## reactant complex of the gas-phase ligand exchange Ir(EtCp)(cod) + AlH3 → IrH(cod) + AlH2(EtCp), singlet; cod: 1,5-cyclooctadiene
ωB97X-D3(BJ) results
d(Al–C) for the bond formed by the reaction: 2.84 angstrom
MBO(Al–C) for the bond formed during the reaction: 0.09

## the transition state of the gas-phase ligand exchange Rh(EtCp)(cod) + Al(CH3)3 → Rh(CH3)(cod) + Al(EtCp)(CH3)2, singlet path, step 1 of 2; cod: 1,5-cyclooctadiene
ωB97X-D3(BJ) results
d(Al–C) for the bond formed by the reaction: 2.32 angstrom
MBO(Al–C) for the bond formed during the reaction: 0.45

## the product complex of the gas-phase ligand exchange Ti(N(CH3)2)3Cp + AlCl3 → Ti(N(CH3)2)3Cl + AlCpCl2, singlet
ωB97X-D3(BJ) results
d(Al–C) for the bond formed by the reaction: 1.99 angstrom
MBO(Al–C) for the bond formed during the reaction: 1.21

## intermediate of the gas-phase ligand exchange Sc(Me-amd)Cp2 + AlH3 → ScH(Me-amd)Cp + AlH2Cp, singlet, with both the old and the new bonds; Me-amd: N,N'-dimethylacetamidinate
ωB97X-D3(BJ) results
d(Al–C) for the bond formed by the reaction: 2.13 angstrom
MBO(Al–C) for the bond formed during the reaction: 0.79

## gas-phase protonolysis Al(CH3CH(CH3)O)(CH3)2 + HI → Al(CH3CH(CH3)O)(CH3)I + CH4
ωB97X-D3(BJ) results
length of the reacting Al–C bond in the first reactant: 1.95 angstrom
Mayer bond order of the reacting Al-C bond in the first reactant: 1.08
net charge on the Al atom in reactant 1 by Hirshfeld partitioning: 0.61 e
length of the reacting H–I bond in the second reactant: 1.61 angstrom
Mayer's bond order for the reacting hydrogen-iodine bond in the second-listed reactant: 0.99

## the gas-phase insertion Al(CH3)2Cl + GeH2 → Al(GeH2CH3)(CH3)Cl
ωB97X-D3(BJ) results
product Al-C distance for the bond that was broken: 3.67 angstrom
Al-C Mayer BO (cleaved bond, product): 0.00
length of the newly formed Al–Ge bond in the product: 2.45 angstrom
product Mayer bond order for the newly created Al–Ge bond: 0.94
length of the newly formed Ge–C bond in the product: 1.96 angstrom
product Mayer bond order for the newly created Ge–C bond: 1.08